[r2SCAN+rVV10] a shorted capacitor of wurtzite Al0.86Sc0.14N (0001) between N-ended TaN(111) electrodes, 8 cation planes thick, ordered alloy with zigzag chains of the rarer cation, rock-salt TaN strained to fit the film, abrupt single-domain model, at the interface that the polarization points toward (remark: not checked against measurements; an electrode reconstructed): interplanar distance from the film's interfacial cation layer to the nearest electrode plane = 1.89 Å, intralayer buckling of the electrode's 1st layer = 0.29 Å, electrode Bader charge (half nearest the interface) = -5.08 e/nm², mean N Bader charge (outermost N sites of the film) = -2.30 e, maximum vertical offset Δz of the film's N from its outermost cations (positive toward the electrode) = -0.47 Å
[HISS] Si (elemental silicon), substitutional aluminum impurity complexed with a nickel interstitial (Al_Si–Ni_i), N↑ − N↓ equivalent to 1 μB at q = 0 and 0 μB at q = -1 (remark: such values missed their lab check): photoluminescence linewidth at 0 K for recombination of a conduction-band electron with the defect in charge state 0 = 0.10 eV, emission linewidth at 0 K for hole capture by the -1 charge state = 0.11 eV
[rev-vdW-DF2//r2SCAN+rVV10] MoF6 on hydroxyl-covered β-Ga2O3(010), terminal OH density 5.8 nm⁻², bridging OH density 5.8 nm⁻², coverage 0.73 per nm², reacted: split into MoOF5 (with O from the surface, on Ga) and F (on Ga), 1 Mo-F bond opened (remark: not checked against measurements; other products may be lower): adsorption energy of the reacted state relative to the gas-phase molecule (negative if exothermic) = -1.18 eV
[r2SCAN+rVV10] ethanol adsorbed on clean Ru(10-10), non-dissociative adsorption, θ = 1.09 nm⁻²: min. d(O–Ru), adsorbate O to surface Ru = 2.21 Å, min. d(H–Ru), adsorbate H to surface Ru = 2.05 Å, largest adsorption-induced change in C-H bond length = 0.030 Å, largest adsorption-induced change in C-O bond length = 0.019 Å, largest adsorption-induced change in O-H bond length = 0.011 Å
[r2SCAN on r2SCAN+rVV10 geometries] amorphous Y2O3 network, one triplet O2 molecule, min.-energy site, 1 cell, d(center–nearest atom) = 1.74 Å in pristine glass, min. contact d(O···O) = 2.43 Å (remark: not checked against measurements; a learned potential made the glass; bonds of the glass change; the search can miss sites where the gas takes an electron or reacts; the gas is partly an ion, which semilocal DFT favours): gas insertion energy E_ins (w.r.t. the free gas, negative for binding) = 0.71 eV
[PBE0-D3(BJ)/SMD//B3LYP-D4] splitting of Si(GeH3)3-GeH3 (model cluster for SiGe) at its Si–Ge bond by the OH⁻ anion together with the N(CH3)4⁺ cation in aqueous medium, reactants plus 3 explicit H2O, preformed etchant complex conc. 1 M, associative mechanism (remark: this method missed its lab check; ωB97M-V's barriers for Ge and SiGe are far above those from measured etch rates): effective activation Gibbs energy at 25 °C (maximum rise above the lowest preceding minimum, reactants included) = 57.1 kJ/mol, log10 of the pseudo-first-order Eyring rate constant per bond in s⁻¹ at 25 °C and 1 mol/L preassociated etchant = 2.8
[r2SCAN] amorphous phase of In-Ga-Zn-O with 1:3:6 cation stoichiometry, Zn atom (bonded to 3 O; to 4 O without the defect; 2.68 Å from the defect) at an O vacancy holding one H (charge -1; as H on metal; the missing O was bonded to 1 Ga and 3 Zn; nearest metals Zn at 1.9 Å, Zn at 2.0 Å, Ga at 2.1 Å, Zn at 2.7 Å and Ga at 2.8 Å) (remark: such values missed their lab check; a learned potential made the glass; metals trap two of the electrons, and in HSE06 such forms are almost never as stable as charge +1): electric quadrupole interaction constant C_Q(⁶⁷Zn) = 52.0 MHz, EFG asymmetry parameter η = 0.13
[DD-r2SCAN] GaAs (gallium monoarsenide), arsenic-site carbon complexed with the gallium vacancy (C_As–V_Ga), net spin moment: 1 μB for charge -1, 2 μB for charge -2, metastable defect configuration for charge -1 (remark: may be a broken-symmetry spin state; the pair isn't bound at some charges): charge-state transition level (-/2-) referenced to the VBM = 0.37 eV, charge-state transition level (-/2-) under the CBM = 0.98 eV
[LAK on r2SCAN geometries] amorphous phase of In-Ga-Zn-O with 2:1:3 cation stoichiometry, O atom (bonded to 1 In and 2 Zn; 3.08 Å from the defect) at an O vacancy with one H 3.7 Å away (charge +1; as H on metal; the missing O was bonded to 3 In and 2 Zn; the metals nearest to the vacant site are Zn at 2.2 Å, In at 2.2 Å, In at 2.3 Å, In at 2.5 Å and Zn at 2.5 Å) (remark: such values missed their lab check; a learned potential made the glass): C_Q (e²qQ/h) of ¹⁷O = 2.99 MHz
[harmonic transition-state theory on optB88-vdW//rev-vdW-DF2] reaction HCOOH* → HCO* + OH* on Ir(111) precovered with 2.5 Me-amd per nm², 1.61 nm² cell, Me-amd: N,N'-dimethylacetamidinate (remark: the same calculation in rev-vdW-DF2 missed its lab check on clean surfaces' barriers; any barrier to entering the layer is left out): log10(sr) at 300 °C, with sr the reactive sticking coefficient without blocking by the layer = -0.8
[PBEsol on HSE06 geometries] zinc-blende boron nitride, boron-site beryllium complexed with the nitrogen vacancy (Be_B–V_N), charge +1, spin 1/2, about C3v symmetry, nucleus: B with 4 N at 1.55 to 1.61 Å, 2.4 Å from the atom with the most spin, mean of 3 alike: ¹¹B Fermi contact term A_iso = 3.84 MHz, b(¹¹B) (A∥ = a + 2b) = 0.83 MHz, CQ(¹¹B) = 0.68 MHz, Voronoi spin population of the atom = 0.006 electrons
[PBEsol ΔSCF on r2SCAN+rVV10 geometries] hydroxylated monoclinic HfO2(-111) surface (2.3 terminal OH/nm², 2.3 bridging OH/nm²), surface Hf atom (bonded to 6 O and H; 1.9 Å below the adsorbate-free surface's top heavy atom) beside intact adsorbed SiH3Cl, coverage = 0.76/nm2 (remark: its lab check passed, but had no case like this; partly dissociated, with a bond stretched by over 18%; its calibration, in a metal, may not carry over; at best metastable, as a reacted form is lower; less sure for a transition metal in a compound): Hf 4f7/2 BE (vs. E_vac of the adsorbate-free surface, one-point calibration to experiment) = 21.02 eV
[r2SCAN on r2SCAN+rVV10 geometries] amorphous Si3N4 with 4.3 F and 4.3 NH per nm², Hf atom (bonded to 4 Cl, and to N of the surface) of intact adsorbed HfCl4, coverage 0.86 per nm² (remark: one small patch, and a learned potential made the glass; the surface is metastable, as it has a lower form): ground-state partial charge on Hf from Bader analysis = 2.38 e, final-state Bader charge of Hf, including the core-hole charge = 2.38 e, adsorbate Bader electron gain in the core-hole state (overstates charge transfer) = 0.16
[r2SCAN+rVV10] a single Ti adatom on Cu(111) under 3% of biaxial tension (remark: this method missed its lab check on metal adatoms): energy change on adsorbing an isolated atom on the surface (negative if bound) = -3.356 eV
[rev-vdW-DF2] bare Ni(111) substrate, ordered monolayer of the sulfonic acid C12H26O3S (R-SO3H → RSO3* + ½ H2, R = dodecyl) (remark: not checked against measurements; a small difference, which magnifies errors): energy change per molecule added on taking the packing density from 3.21 to 3.85 per nm² (negative if energy is released) = -1.5 eV, energy change per molecule added on taking the packing density from 3.85 to 4.81 per nm² (negative if energy is released) = -2.4 eV
[transition-state theory with Eckart tunneling on CCSD(T)//ωB97X-D3(BJ)] exchange reaction SiH(OCH3)3(g) + SiH4(g) → SiH2(OCH3)2(g) + SiH3OCH3(g) (remark: not checked against measurements; part of the path wasn't followed, so the barrier may be higher): log10 k_HPL at 100 °C (k in cm³/molecule/s) = -30.2, log10 k_HPL at 200 °C (k in cm³/molecule/s) = -26.8, log10 k_HPL at 300 °C (k in cm³/molecule/s) = -24.5, log10 k_HPL at 400 °C (k in cm³/molecule/s) = -22.9
[rev-vdW-DF2] a bilayer of HfSSe (S-Hf-Se from the bottom) on ZrS2 in AbC AbC stacking, sites lettered from the bottom, anions in capitals, strained to a common lattice (remark: not checked against measurements; sensitive to the choice of valence shells): van der Waals gap (distance between facing atomic planes) = 2.930 Å
[r2SCAN ΔSCF on r2SCAN+rVV10 geometries] clean (111) surface of Cu2O, surface Cu atom (bonded to H and O, and to Si of the adsorbate; 0.6 Å below the adsorbate-free surface's top heavy atom; one of 2 alike) beside reacted Si2H6 (split into SiH3 (on Cu and O) and SiH3 (on Cu)), coverage = 0.81/nm2 (remark: its lab check passed, but had no case like this; another termination may be more stable; the surface is metastable, as it has a lower form; includes a rearrangement of the slab; its calibration, in a metal, may not carry over; other products may be lower; less sure for a transition metal in a compound): Cu 2p3/2 BE (vs. E_vac of the adsorbate-free surface, one-point calibration to experiment) = 938.29 eV
[transition-state theory with Eckart tunneling on ωB97M-V//ωB97X-D3(BJ)] the gas-phase abstraction Rh(EtCp)(CO)2 + O → Rh(cyclo[C(CH2CH2)CHCHCHCH])(CO)2 + OH (remark: not checked against measurements; overstated, as the saddle lies below the reactants): log10 k_HPL at 100 °C (k in cm³/molecule/s) = -9.6, log10 k_HPL at 200 °C (k in cm³/molecule/s) = -10.1, log10 k_HPL at 300 °C (k in cm³/molecule/s) = -10.5, log10 k_HPL at 400 °C (k in cm³/molecule/s) = -10.7
[DD-r2SCAN] alpha-quartz silicon(IV) oxide, silicon-site carbon complexed with the oxygen vacancy (C_Si–V_O), net spin moment: 0 μB for charge -2, 1 μB for charge -3, metastable defect configuration for charge -2 (remark: it has rearranged away from the named sites; an unsure charge correction; one vibration describes it poorly; such values missed their lab check): Huang–Rhys factor S for relaxation in charge state -2 from the geometry of charge state -3 = 62, 1D effective phonon energy ħΩ, charge -2, -2/-3 CCD = 40 meV, 1D effective phonon energy ħΩ, charge -3, -2/-3 CCD = 20 meV
[HSE06] α-aluminum(III) oxide, oxygen-site carbon complexed with the oxygen vacancy (C_O–V_O), net spin moment: 1 μB for charge -1, 0 μB for charge -2, metastable defect configuration for charge -2: charge-state transition level (-/2-) referenced to the VBM = 5.42 eV, charge-state transition level (-/2-) under the CBM = 2.69 eV
[r2SCAN] amorphous phase of In-Ga-Zn-O with 2:3:1 cation stoichiometry, O atom (bonded to 1 In and 2 Ga; 3.95 Å from the defect) at an O vacancy (charge 0; the missing O was bonded to 2 In and 2 Ga; nearest metals Ga at 1.6 Å, In at 2.0 Å, In at 2.2 Å, Ga at 2.2 Å and Zn at 3.5 Å) (remark: such values missed their lab check; a learned potential made the glass): C_Q (e²qQ/h) of ¹⁷O = 5.80 MHz, EFG asymmetry parameter η = 0.42
[B3LYP-D4/C-PCM] second transition state in the aqueous oxidation of the Si-Ge bond of SiH(GeH3)(OH)-GeH3 (a cluster model of SiGe) by peracetic acid with HF, 3 further explicit waters, etchant at 1 mol/L, its parts already together, multistep oxidation; at this point: Ge-O forms, Si-Ge breaks, O-O breaks and 2 H transfers: r(Si–Ge_leaving) = 2.483 Å, imaginary frequency magnitude = 414 cm-1
[HSE06] diamond (carbon), substitutional chromium impurity (Cr_C), charge -1, spin 1/2, about D2d symmetry, nucleus: Cr with 12 C at 1.78 to 2.57 Å, part of the defect and with the most spin (remark: not checked against measurements): nuclear quadrupole coupling e²qQ/h of ⁵³Cr = -24.9 MHz, EFG asymmetry parameter η = 0.00
[LAK on r2SCAN geometries] Ga-Zn-O in the amorphous phase (Ga:Zn at. ratio 2:1), O atom (bonded to 3 Ga; 3.97 Å from the defect) at an O vacancy (charge 0; the missing O was bonded to 2 Ga and 1 Zn; nearest metals Ga at 1.4 Å, Zn at 1.7 Å, Ga at 1.8 Å, Zn at 3.3 Å and Ga at 3.5 Å) (remark: such values missed their lab check; a learned potential made the glass): C_Q (e²qQ/h) of ¹⁷O = 4.66 MHz
[optB88-vdW//rev-vdW-DF2] the reaction AlH(CH3)2* → Al(CH3)2* + H* on Al/Ni-terminated NiAl(110) precovered with 2.4 (Cp) per nm², 1.64 nm² cell (remark: the same calculation in rev-vdW-DF2 missed its lab check on clean surfaces' barriers; the layer rearranges into a higher form than its reference, and a lower one may exist; the search may have missed a lower arrangement of the layer): reaction barrier measured from the adsorbed reactant = 0.19 eV, reverse activation energy relative to the separately adsorbed products = 0.19 eV
[r2SCAN+rVV10] otherwise H-terminated Si(001)-(2×1), reaction F* + H* → HF(g) (recombinative desorption) at facing atoms of two dimer rows (Ge-F and Ge-H), in-plane supercell area of 2.36 nm² (remark: a state with two lone dangling bonds may have a lower, spin-polarized form): outward dipole moment change Δμ per cell after the reaction step, relative to the surface before it, excluding any gas-phase product = 0.20 e Å
[DD-r2SCAN] ZnO (zinc monoxide), zinc-site copper complexed with zinc-site indium (Cu_Zn–In_Zn), global-minimum configuration found for each charge state (remark: not checked against measurements): charge-state +1 relaxation volume, Fermi level pinned to the valence band edge = 8.0 Å3, relaxation volume at charge +1, Fermi level at the bottom of the conduction band = 10.4 Å3, slope of defect formation energy vs. (001) biaxial tensile strain, charge state +1, Fermi level at VBM = -126 meV/%, strain sensitivity of the defect formation energy under [100] uniaxial tensile stress, signed minimum over orientations (q = +1, Fermi level at VBM) = -54 meV/%, maximum strain derivative of the defect formation energy over orientations, uniaxial tension along [100], charge state +1, Fermi level at the VBM = -23 meV/%
[r2SCAN+rVV10//rev-vdW-DF2] elementary step NH2N* + * → NHN* + H* on Rh(100) (remark: not checked against measurements): surface reaction energy ΔE, each adsorbate in its own cell = -0.75 eV
[r2SCAN ΔSCF on HSE06 geometries] m-phase HfO2(001) on an amorphous SiO2 layer, O atom (bonded to 1 Si at 1.60 Å and 1 Hf at 1.97 Å with an angle of 136°; 2.5 Å from the defect's centre; 0.8 Å into the amorphous SiO2 from the interface) at interstitial H (charge -1; 1.5 Å into the amorphous SiO2 from the interface) in a stack (remark: atoms' shifts narrowly missed their lab check; one small model of the interface; atoms move off their sites): change in the same atom's O 1s binding energy on introducing the defect = -0.42 eV
[TASK] Ga vacancy (V_Ga) near the heterojunction of pseudomorphic Al0.25Ga0.75N with GaN(0001), 1.6 Å into Al0.25Ga0.75N from interface 1, Ga-face (0001) GaN against Al0.25Ga0.75N, site bonded to 4 N (remark: one site in one model; a broken-symmetry spin state; the same calculation in HSE06 missed its lab check): effective correlation energy U_eff at charge state 0 = 0.86 eV
[r2SCAN with a full core hole] amorphous phase of In-Ga-Zn-O with 1:3:2 cation stoichiometry, O atom (neighbours Zn at 1.93 Å (which has 4 O), Zn at 1.98 Å (4 O), Zn at 1.99 Å (4 O), Zn at 2.00 Å (4 O)), quenched, defect-free, sample ID 7, 1 eV broadening applied, energy calibrant: measured ZnO peak (remark: not checked against measurements; a learned potential made the glass): O K-edge XAS peak cross-section (1st of 3 peaks) = 0.97 Mb, σ_peak (O K-edge, 2nd of 3 peaks) = 1.29 Mb, σ_peak (O K-edge XAS, peak 3 of 3) = 0.39 Mb